DFT results

Calculations on the gas-phase ion-pair formation e⁻ + TaF4(OSiMe3) → TaF3(OSiMe3)⁺ + F⁻ + e⁻ with r²SCAN-D4//ωB97X-D3(BJ) (remark: not checked against measurements) yield a reaction threshold energy from thermochemistry at 0 K of 9.13 eV.